Calculated properties

r²SCAN+SOC run on CoPtPd2Si5 (space group P3m1), ε_[0001] = +3%, uniaxial (remark: doubtful) finished: strain energy per atom = 4.699 meV atom⁻¹
r²SCAN run on Ga3PAsSb (space group P3m1), ε_[0001] = -2%, uniaxial finished: strain energy per atom = 4.155 meV atom⁻¹, axial stress under uniaxial loading (tensile positive) = -2.726 GPa
GGA-PBEsol run on MgZn2O3 (space group P3m1), ε_[11-20] = -1.2%, uniaxial finished: strain energy per atom = 0.666 meV atom⁻¹, axial stress under uniaxial loading (tensile positive) = -1.461 GPa
CHGNet 0.3.0 (machine-learned potential) run on Zr2InN (space group P63/mmc), -0.5% uniaxial strain along [0001] finished: strain energy per atom = 0.099 meV atom⁻¹, axial stress under uniaxial loading (tensile positive) = -0.378 GPa
GGA-PBEsol run on Cd2Hg3S2Se3 (space group Cm), -3.6% biaxial (100) strain at constant perpendicular cell length finished: strain energy per atom = 29.88 meV atom⁻¹, ⟨σ∥⟩ (tension positive) = -5.068 GPa
HSE run on SrPd2AsP3 (space group Imm2), (010) in-plane biaxial strain of +1.6% finished: strain energy per atom = 6.165 meV atom⁻¹, ⟨σ∥⟩ (tension positive) = 2.901 GPa
GGA-PBEsol run on Rb3Cs3Cd6AsP5 (space group P31m), -0.75% uniaxial strain along [1-100] finished: strain energy per atom = 0.408 meV atom⁻¹, axial stress under uniaxial loading (tensile positive) = -0.557 GPa
MACE-MPA-0 (machine-learned potential) run on Nb2Co3Al (space group P4/mmm), (110) in-plane biaxial strain of +1.5% finished: strain energy per atom = 5.484 meV atom⁻¹, ⟨σ∥⟩ (tension positive) = 4.190 GPa
SevenNet-0 (machine-learned potential) run on BaCu2SiSe4 (space group I222), ε_[100] = -0.8%, uniaxial finished: strain energy per atom = 0.263 meV atom⁻¹, axial stress under uniaxial loading (tensile positive) = -0.397 GPa
r²SCAN run on niobium tetratelluride (NbTe4) (space group P4/mcc), +1.5% biaxial (100) strain at constant perpendicular cell length finished: strain energy per atom = 3.497 meV atom⁻¹, ⟨σ∥⟩ (tension positive) = 1.343 GPa
r²SCAN run on RbCaH3 (space group Pm-3m), +0.8% biaxial strain in the (001) plane finished: strain energy per atom = 0.311 meV atom⁻¹, ⟨σ∥⟩ (tension positive) = 0.480 GPa
GGA-PBEsol run on rock-salt yttrium mononitride (space group Fm-3m), -1.5% biaxial (111) strain at constant perpendicular cell length finished: strain energy per atom = 9.214 meV atom⁻¹, ⟨σ∥⟩ (tension positive) = -6.802 GPa
GGA-PBEsol run on CsNaMgPb (space group Ama2), +0.75% uniaxial strain along [001] finished: strain energy per atom = 0.124 meV atom⁻¹, axial stress under uniaxial loading (tensile positive) = 0.158 GPa
PBEsol+D3(BJ)-ATM run on delafossite LaCuO2 (space group R-3m), +1.6% biaxial (10-10) strain at constant perpendicular cell length finished: strain energy per atom = 7.316 meV atom⁻¹, ⟨σ∥⟩ (tension positive) = 4.091 GPa
WC run on RuAl2 (space group I4/mmm), ε_[001] = +1%, uniaxial finished: strain energy per atom = 0.881 meV atom⁻¹, axial stress under uniaxial loading (tensile positive) = 2.084 GPa
SevenNet-l3i5 (machine-learned potential) run on BaScCuSe3 (space group Cmcm), ε_[100] = -1.5%, uniaxial finished: strain energy per atom = 1.301 meV atom⁻¹, axial stress under uniaxial loading (tensile positive) = -1.133 GPa
r²SCAN+D3(BJ) run on 1T-TiS2 (space group P-3m1), +2% uniaxial strain along [0001] finished: strain energy per atom = 0.598 meV atom⁻¹, axial stress under uniaxial loading (tensile positive) = 0.798 GPa
r²SCAN run on Sc3AlN4 (space group P2/m), (100) in-plane biaxial strain of +1.5% finished: strain energy per atom = 6.514 meV atom⁻¹, ⟨σ∥⟩ (tension positive) = 6.620 GPa
SevenNet-l3i5 (machine-learned potential) run on A15 V3Al, (001) in-plane biaxial strain of +0.5% finished: strain energy per atom = -7.265 meV atom⁻¹, ⟨σ∥⟩ (tension positive) = -4.559 GPa
Stillinger-Weber (force field) run on wurtzite ZnSe (space group P63mc), -1.5% uniaxial strain along [11-20] finished: strain energy per atom = 1.142 meV atom⁻¹, axial stress under uniaxial loading (tensile positive) = -1.069 GPa
CHGNet 0.3.0 (machine-learned potential) run on La4Zn4Al3In (space group Pm), -0.75% uniaxial strain along [100] finished: strain energy per atom = 0.075 meV atom⁻¹, axial stress under uniaxial loading (tensile positive) = -0.134 GPa
GGA-PBEsol run on NaNbWO6 (space group P-42_1m), (001) in-plane biaxial strain of +0.5% finished: strain energy per atom = 0.458 meV atom⁻¹, ⟨σ∥⟩ (tension positive) = 1.362 GPa
SG4 run on AuCu (space group Pm-3m), (001) in-plane biaxial strain of +2.4% (remark: doubtful: the k-mesh, or the interpolation on it, may be too coarse) finished: strain energy per atom = -0.973 meV atom⁻¹
r²SCAN run on Li2SnGeS4 (space group Cm), -1.5% biaxial (100) strain at constant perpendicular cell length finished: strain energy per atom = 3.457 meV atom⁻¹, ⟨σ∥⟩ (tension positive) = -1.621 GPa